DFT results

According to HSE06 on r²SCAN geometries, Si3Ge (P-4m2) with As on 1.04% of the Si sites (3.8×10²⁰ cm⁻³) (ordered alloy, periodic array of neutral dopants, site beside 2 Si and 2 Ge, at the undoped r2SCAN lattice, site symmetry mm2, no spin-orbit coupling) (remark: not checked against measurements; another form is close in energy, and other methods may prefer it) has an energy of the conduction-band valley at fractional position 0.33 along the Γ→Z line relative to the conduction-band minimum, undoped host of 0.180 eV and a change upon doping in the energy offset from the CBM of the conduction valley at fractional position 0.33 on the path from Γ to Z of -0.012 eV. According to r2SCAN, Si3Ge (P-4m2) doped with tin to 3.8×10²⁰ cm⁻³ (1.04% of the silicon sites) (ordered alloy host, neutral periodic dopants, site surrounded by 2 Si and 2 Ge, undoped r2SCAN lattice kept, Wyckoff site symmetry mm2, no SOC) (remark: not checked against measurements; another form is close in energy, and other methods may prefer it) has an energy of the conduction-band valley at fractional position 0.33 along the Γ→Z line relative to the conduction-band minimum, undoped host of 0.189 eV and a change upon doping in the energy offset from the CBM of the conduction valley at fractional position 0.33 on the path from Γ to Z of 0.001 eV.